amorphous multicomponent oxide with In, Ga and Zn cations in a mole ratio of 2:3:1, O atom (bonded to 1 In and 2 Ga; 3.77 Å from the defect) at interstitial H (charge +1; as a hydroxyl; nearest metals Ga at 2.4 Å, Ga at 2.5 Å, Ga at 2.9 Å, Ga at 2.9 Å and In at 3.4 Å) | r²SCAN (remark: not checked against measurements; a learned potential made the glass; without the cell's charged background, about 0.2 eV higher per unit of positive charge; with the core hole its sign may differ) | initial-state O 1s core-level binding energy shift relative to the O average in the defect-free film: 0.34 eV | initial-state contribution to the O 1s binding energy shift, referenced to the same atom with no defect present: -0.06 eV
amorphous gallium-zinc oxide (1:5 Ga:Zn), O atom (bonded to 4 Zn; 3.48 Å from the defect) at interstitial H (charge +1; as a hydroxyl; nearest metals Zn at 2.5 Å, Zn at 2.5 Å, Zn at 2.6 Å, Zn at 2.8 Å and Zn at 2.9 Å) | r²SCAN (remark: not checked against measurements; a learned potential made the glass; includes a lasting rearrangement of the glass; without the cell's charged background, about 0.2 eV higher per unit of positive charge; with the core hole its sign may differ) | initial-state O 1s core-level binding energy shift relative to the O average in the defect-free film: -0.14 eV | initial-state contribution to the O 1s binding energy shift, referenced to the same atom with no defect present: -0.31 eV